r²SCAN gives Ca2Rh5Ga2Sn in P4/mbm, no. 127 a theoretical Eg (with SOC) of 0.00 eV.